First-principles data

At the r2SCAN level, Mg5BaAs4 (P-3m1, no. 164) shows a CBM effective mass of 0.48 m_e.
According to r²SCAN+rVV10, cesium silver antimony iodide double perovskite has a CBM effective mass of 0.21 m_e.
At the r²SCAN+U level, UCu2NaCl8 (P-1, no. 2) shows a CBM effective mass of 20.00 m_e.
According to r²SCAN+rVV10, C10H4S4 (C2221) has a CBM effective mass of 8.10 m_e.
According to r²SCAN+U, Fe2Ca3Ge3O12 (Ia-3d, no. 230) has a CBM effective mass of 7.40 m_e.
At the r2SCAN level, RhBa3O6 (C2/m, no. 12) shows a CBM effective mass of 1.30 m_e.
According to r²SCAN+rVV10, Al2PtBr8 (C2/m, no. 12) has a CBM effective mass of 6.30 m_e.
At the r²SCAN+U level, FeClF (P42/mmc, no. 131) shows a CBM effective mass of 12.00 m_e.
According to r2SCAN, Dy4B6O15 (C2/c, no. 15) has a CBM effective mass of 1.70 m_e.
According to r²SCAN+rVV10, C20H14N4O4 (P-1, no. 2) has a CBM effective mass of 2.90 m_e.
According to r²SCAN+U, UKCs2Cl6 (Fm-3m, no. 225) has a CBM effective mass of 0.46 m_e.
At the r2SCAN level, ThB12H12 (Cc) shows a CBM effective mass of 4.50 m_e.
At the r²SCAN+rVV10 level, Hg2Tl5I4Br5 (I4/mcm, no. 140) shows a CBM effective mass of 1.30 m_e.
At the r2SCAN level, ZnTlRbF6 (P312, no. 149) shows a CBM effective mass of 0.90 m_e.
According to r2SCAN, Li6NBr3 (Ibca) has a CBM effective mass of 0.41 m_e.
At the r²SCAN+rVV10 level, Cu(SO4)2 (C2/m) shows a CBM effective mass of 25.00 m_e.